DFT results

| compound | system | functional | remark | impurity segregation energy with respect to the substitutional position in bulk Mo (negative = attractive) [eV] |
|---|---|---|---|---|
| Au-doped Σ3(110) twist grain boundary in bcc molybdenum | substituting on the most open Mo site, one solute atom per 0.84 nm² | r2SCAN | this method missed its lab check | -0.34 |
| Hf solute at the CSL-matched Mo(110)‖Ru(0001) interface | substituting on the most compressed Mo site, one solute atom per 1.05 nm², matched at 15:16 surface cells, rotated by 24.7°, Ru strained by 3% and 0.9% | r2SCAN | not checked against measurements; an idealized interface, with no sites tried inside the Ru | -0.10 |
| Zr at the coincidence interface of Mo(110) with TiN(001) | substituting on the most open Mo site, one solute atom per 0.84 nm², matched at 12:10 surface cells, rotated by 26.2°, TiN strained by -1.9% and -4.1% | r2SCAN | not checked against measurements; an idealized interface, with no sites tried inside the TiN | -0.72 |